Calculated properties

| crystal | space group | case | method | remark | migration barrier for interstitial Cu along the easiest path [eV] |
|---|---|---|---|---|---|
| wollastonite (CaSiO3) | P-1 | - | r²SCAN (on a learned potential's structures, which DFT didn't relax again where its forces were small, with any size correction from that potential's own relaxations) | here with no correction for the supercell's size | 0.875 |
| InNaSi2O6 | C2/c | - | r²SCAN (on a learned potential's structures, which DFT didn't relax again where its forces were small, with any size correction from that potential's own relaxations) | - | 0.917 |
| MnCa2N3 | Cmce | - | r²SCAN (on a learned potential's structures, which DFT didn't relax again where its forces were small, with any size correction from that potential's own relaxations) | - | 0.645 |
| spinel ZnIn2O4 | Fd-3m | ion: Cu, by: interstitial, directions: 1 | r²SCAN (on a learned potential's structures, which DFT didn't relax again where its forces were small, with any size correction from that potential's own relaxations) | - | 0.31 |
| Nb3TiO6 | R-3 | - | r²SCAN (on a learned potential's structures, which DFT didn't relax again where its forces were small, with any size correction from that potential's own relaxations) | - | 0.468 |
| Ca2HfO4 | Pbam | ion: Cu, by: interstitial, directions: 1 | r²SCAN (on a learned potential's structures, which DFT didn't relax again where its forces were small, with any size correction from that potential's own relaxations) | here with no correction for the supercell's size | 0.439 |
| Zn2TaN3 | Cmc21 | - | r²SCAN (on a learned potential's structures, which DFT didn't relax again where its forces were small, with any size correction from that potential's own relaxations) | - | 0.246 |
| FeSr4O6 | C2/c | - | r²SCAN (on a learned potential's structures, which DFT didn't relax again where its forces were small, with any size correction from that potential's own relaxations) | here with no correction for the supercell's size | 0.728 |
| Gd2Si2O7 | Pnma | - | r²SCAN (on a learned potential's structures, which DFT didn't relax again where its forces were small, with any size correction from that potential's own relaxations) | - | 1.615 |
| FeMnSiO4 | Pnma | ion: Cu, by: interstitial, directions: 1 | r²SCAN+U (on a learned potential's structures, which DFT didn't relax again where its forces were small, with any size correction from that potential's own relaxations) | - | 1.148 |
| KNaLaNbO5 | P4/nmm | ion: Cu, by: interstitial, directions: 1 | r²SCAN (on a learned potential's structures, which DFT didn't relax again where its forces were small, with any size correction from that potential's own relaxations) | - | 0.357 |
| NbPrO4 | C2/c | - | r²SCAN (on a learned potential's structures, which DFT didn't relax again where its forces were small, with any size correction from that potential's own relaxations) | - | 0.541 |
| Sc2(CN2)3 | R-3c | - | r²SCAN (on a learned potential's structures, which DFT didn't relax again where its forces were small, with any size correction from that potential's own relaxations) | - | 1.323 |
| Ca2SrO3 | P-3m1 | - | r²SCAN (on a learned potential's structures, which DFT didn't relax again where its forces were small, with any size correction from that potential's own relaxations) | - | 0.192 |
| ScFeLi2Si4O12 | C2 | - | r²SCAN+U (on a learned potential's structures, which DFT didn't relax again where its forces were small, with any size correction from that potential's own relaxations) | - | 0.701 |
| TiSrTeO6 | P312 | - | r²SCAN (on a learned potential's structures, which DFT didn't relax again where its forces were small, with any size correction from that potential's own relaxations) | here with no correction for the supercell's size | 0.37 |